{"formula": "ordered Sn0.5Ge0.5Se", "sg": "P21/m, monoclinic", "case": "2D slab, 1 monolayer", "xc": "rVV10", "cleavage energy [J/m²]": 0.51}
{"formula": "SiAsS", "sg": "P-1, triclinic", "case": "2D slab, 1 monolayer", "xc": "r2SCAN+D3(BJ)", "cleavage energy [J/m²]": 0.27}